1. hydroxylated hexagonal La2O3(0001), with 10.0 OH per nm², band of the Hf-O stretch of OH bonded to Hf and La (one mode per cell) at the reacting site after the step O-H* + O-HfCl3* → (O)2HfCl2* + HCl (earlier: HfCl4 binds at O-H and loses Cl as HCl), 1.2 nm² cell: r2SCAN+rVV10 (remark: not checked against measurements; one of several forms of this termination; the product may have lower forms) infrared band strength per cell for out-of-plane polarisation 8.3 km/mol
2. hydroxylated (101) face of α-cristobalite SiO2 with 4.9 OH nm⁻² present as single silanols, band of the Mo-N stretch of N bonded to two C and Mo (3 modes per cell) at the reacting site before the step O-Mo(NMe2)3* → O-MoH(NMe2)2* + MeN=CH2 (earlier: Mo(NMe2)4 binds at O-H and loses NMe2 as HNMe2), 1.6 nm² supercell: r2SCAN+rVV10 (remark: not checked against measurements; less sure, as it couples to atoms that were held) infrared band strength per cell for out-of-plane polarisation 12 km/mol
3. Si(110) with adsorbed H covering the rest of the surface, band of the antisymmetric deformation of CH3 bonded to Si (mixed with the antisymmetric deformation of CH3 bonded to Ga; 2 modes per cell) at the reacting site after the step Ga(CH3)3(g) → Ga(CH3)2* + CH3* (at two bonded surface atoms (bare Si and bare Si)), 1.3 nm² supercell: DFT (PBEsol) (remark: not checked against measurements; the product may have lower forms) infrared band strength per cell for out-of-plane polarisation 1.1 km/mol
4. OH/NH-terminated β-Si3N4(0001) (6.0 OH nm⁻², 6.0 NH nm⁻²), band of the N-H stretch of weakly hydrogen-bonded NH bonded to two Si (one mode per cell) at the reacting site after the step O-H* + HfCl4 → O-HfCl3* + HCl, 1.5 nm² supercell: rev-vdW-DF2 (remark: not checked against measurements; the product may have lower forms) infrared band strength per cell for out-of-plane polarisation 10 km/mol
5. a-InGaZnO4, bare surface, band of the antisymmetric deformation of CH3 bonded to Ga (mixed with the antisymmetric deformation of CH3 bonded to Al; 2 modes per cell) at the reacting site before the step AlMe2* → AlMe* + Me* (earlier: AlMe3 monomer dissociates at its bond to Me), 1.2 nm² supercell: DFT (PBEsol) (remark: not checked against measurements; one small patch, and a learned potential made the glass) infrared band strength per cell for out-of-plane polarisation 0.4 km/mol
6. bare Al(111), band of the antisymmetric N-C stretch of CH3 bonded to N (mixed with the rock of CH3 bonded to N; the higher in wavenumber of 2 such; one mode per cell) at the reacting site after the step SiMe3* → SiMe2* + Me* (earlier: SiMe3(NMe2) dissociates at its bond to NMe2), 1.1 nm² cell: DFT (PBEsol) (remark: not checked against measurements; the product may have lower forms) infrared band strength per cell for out-of-plane polarisation 0.0 km/mol
7. uncovered GaN(10-10), band of the Ga-N stretch of N bonded to three Ga and Hf (mixed with the antisymmetric Hf-N stretch of N bonded to three Ga and Hf; symmetric Ga-N stretch of N bonded to three Ga and Hf; the lower in wavenumber of 2 such; one mode per cell) at the reacting site after the step HfCl4 → HfCl3* + Cl*, 1.0 nm² supercell: rev-vdW-DF2 (remark: not checked against measurements; the product may have lower forms) infrared band strength per cell for out-of-plane polarisation 0.9 km/mol
8. Ru(0001) (clean), band of the up-and-down vibration of H bonded to three Ru (mixed with the in-plane vibration of H bonded to three Ru; one mode per cell) at the reacting site before the step SiH3* → SiH2* + H* (earlier: SiH4 dissociates at its bond to H), 1.0 nm² supercell: r2SCAN+rVV10 (remark: not checked against measurements; other bonds also changed, which the equation doesn't show) infrared band strength per cell for out-of-plane polarisation 0.0 km/mol
9. hydroxylated (-111) surface of monoclinic ZrO2 with 4.5 bridging OH groups per nm², band of the torsion of OH bonded to Zr (mixed with the bend of OH bonded to Hf and Zr; one mode per cell) at the reacting site after the step O-HfCl3* + H2O → O-HfCl2(OH)* + HCl (earlier: HfCl4 binds at O-H and loses Cl as HCl), 1.3 nm² supercell: DFT (PBEsol) (remark: not checked against measurements; the product may have lower forms; rough, from few k-points) I_IR per cell (in-plane, x + y) 340 km/mol
10. Ir(111) (clean), band of the antisymmetric deformation of GeH3 bonded to Ir (2 modes per cell) at the reacting site after the step GeH4 → GeH3* + H*, 1.0 nm² supercell: r2SCAN+rVV10 (remark: not checked against measurements; the product may have lower forms) infrared band strength per cell for out-of-plane polarisation 0.1 km/mol
11. Mo(110) (clean), band of the C-H stretch of CH3 bonded to three Mo (the highest in wavenumber of 3 such; one mode per cell) at the reacting site after the step InMe3 → InMe2* + Me*, 1.1 nm² supercell: rev-vdW-DF2 (remark: not checked against measurements; the product may have lower forms) infrared band strength per cell for out-of-plane polarisation 0.3 km/mol
12. W(110) (clean), band of the antisymmetric C-H stretch of CH3 bonded to Si (2 modes per cell) at the reacting site after the step SiMe3(NMe2) → SiMe3* + NMe2*, 1.1 nm² supercell: DFT (PBEsol) (remark: not checked against measurements; the product may have lower forms) infrared band strength per cell for out-of-plane polarisation 2.9 km/mol